With DFT (PBEsol), we obtain for neutral As on the Sb site (site 2 of 2) in Al<sub>4</sub>As<sub>3</sub>Sb (P3m1, trigonal) (64-atom cell) a calculated largest gap near E<sub>F</sub> of 0.492 eV and a calculated E<sub>gap</sub> (HOMO-LUMO) of 0.492 eV.
With DFT (PBEsol), we obtain for a HgBi<sub>2</sub>(10-10) slab (P-3m1, trigonal) (11.7 Å film) a N(E) within ~0.2 eV of E<sub>F</sub> of 0.448 states/eV per atom.
With vdW-DF-cx, we obtain for Co replacing Ni (next to 2 In, 6 Ni and 3 Sb) in Ni<sub>6</sub>In<sub>2</sub>SnSb (P-6m2, hexagonal) (1 in 24) (remark: doubtful: it includes the strain energy of another functional's geometry) a ΔE<sub>sub</sub> of 0.32 eV.
With DFT (PBEsol), we obtain for the (111) surface of Ti3Te (Pm-3m) (14.1 Å film) a work function φ of 3.89 eV.
With r²SCAN+D3(BJ), we obtain for neutral S on the Se site in SnPtS<sub>3</sub>Se (Cm, monoclinic) (36-atom cell) an average outward displacement of the defect's nearest neighbors of -0.006 Å and a maximum atomic displacement in the host lattice of 0.029 Å.
With DFT (PBEsol), we obtain for a slab model of the (110) surface of CaZnIn<sub>4</sub> (about 13 Å thick (on the ordered crystal's own axes)) a cell length a of 7.428 Å, a lattice parameter b of 8.944 Å, a mean nearest-neighbour (NN) spacing of 2.870 Å and a distance between the outermost atomic planes of 12.11 Å.
Calculations on a Sr<sub>4</sub>CaO<sub>5</sub>(110) slab (I4/m, tetragonal) (16.9 Å film) with HISS yield a calculated band gap of 3.89 eV.
With HSE06 hybrid DFT, we obtain for a SrNi<sub>2</sub>Si<sub>2</sub>N(100) slab (I4/mmm, tetragonal) (3.8 Å film) a work function φ of 3.60 eV.
With rVV10, we obtain for a 2D slab of MnNiSTe (R3m, rhombohedral) (3 layers) a net spin moment of 0.86 Bohr magnetons per atom.
Calculations on ZrCuGa (P-6m2, hexagonal) with DFT (PBEsol) yield a second-order elastic constant C<sub>33</sub> of 187.8 GPa, a second-order elastic constant C<sub>44</sub> of 100.2 GPa, a Poisson's ratio (Hill) of 0.248, a longitudinal wave velocity of the polycrystalline aggregate of 5.623 km/s, a polycrystalline shear wave velocity of 3.256 km/s and a Debye temperature Θ<sub>D</sub> from the average sound velocity of 425.7 K.
Calculations on a CdZn<sub>3</sub>S<sub>4</sub>(11-20) slab (R3m, rhombohedral) (9.6 Å film) with HISS (remark: doubtful: it includes the strain energy of another functional's geometry) yield a specific surface energy of 0.43 J m-2.
With optB86b-vdW, we obtain for Sn substituting for Ta in Ba4Ta2O9 (P63/m) (1 in 4) a net spin magnetic moment per cell of 1.001 μ_B and a maximum spin magnetic moment on a single atom of 0.154 μ_B.
With MS-PBEl, we obtain for a neutral Si-on-Cu antisite in Cu2MnSiS4 (Pmn21) (32-atom cell) a net spin magnetic moment per cell of 19 μ_B and a maximum spin magnetic moment on a single atom of 4.351 μ_B.
Calculations on Pb<sub>4</sub>SSe<sub>2</sub>Te (R3m, rhombohedral) with optPBE-vdW (remark: doubtful: it includes the strain energy of another functional's geometry) yield a formation energy from the elements of -0.57 eV per atom.
With r2SCAN meta-GGA, we obtain for Pb<sub>3</sub>ZnSSe<sub>3</sub> (Amm2, orthorhombic) a V/N of 28.0 Å3/atom.
Calculations on the neutral Zn vacancy in Sr<sub>2</sub>RhZn (R3m, rhombohedral) (28-atom cell, from the pure elements) with DFT (PBEsol) yield a defect formation enthalpy ΔH<sub>f</sub> of 1.41 eV.
Calculations on HfFe<sub>4</sub>Ni (F-43m, cubic) with r2SCAN meta-GGA yield a second-order elastic constant C<sub>44</sub> of 93.15 GPa, a maximum spin magnetic moment on a single atom of 2.536 μ_B, a mixing energy relative to HfFe<sub>5</sub> and HfNi<sub>5</sub> in the F-43m structure of 121.0 meV per atom, a Poisson's ratio (Hill) of 0.287, a longitudinal wave velocity of the polycrystalline aggregate of 5.256 km/s and a polycrystalline shear wave velocity of 2.872 km/s.
With DFT (PBEsol), we obtain for O replacing N (site 3 of 8) in TaNbN<sub>2</sub> (P3m1, trigonal) (12.5% O) a N(E) within ~0.4 eV of E<sub>F</sub> of 0.280 states/eV per atom.
With DFT (PBEsol), we obtain for a Fe<sub>2</sub>Si(10-10) slab (P-62m, hexagonal) (11.1 Å film) a net spin moment of 1.31 Bohr magnetons per atom.
With PET-OMAD-S (machine-learned potential), we obtain for TiRh<sub>8</sub> (I4/mmm, tetragonal) a B<sub>0</sub> of 259 GPa.
Calculations on Ta replacing Zr (site 1 of 2) in Zr<sub>2</sub>WTi<sub>2</sub>C<sub>5</sub> (R3m, rhombohedral) (1 in 8) with r2SCAN meta-GGA yield a ΔE<sub>sub</sub> of 0.04 eV.
With HISS, we obtain for TiWCr<sub>2</sub>N<sub>2</sub> (P4mm, tetragonal) a N(E) within ~0.4 eV of E<sub>F</sub> of 0.281 states/eV per atom.
Calculations on a Sc<sub>3</sub>P(010) slab (Pnma, orthorhombic) (4.1 Å film) with HSE06 hybrid DFT yield a calculated band gap of 0.00 eV.
Calculations on Cd replacing Cu in CoAu<sub>2</sub>CuSn<sub>4</sub> (P2/m, monoclinic) (1 in 4) with HSE06 hybrid DFT yield a N(E) within ~0.4 eV of E<sub>F</sub> of 0.363 states/eV per atom.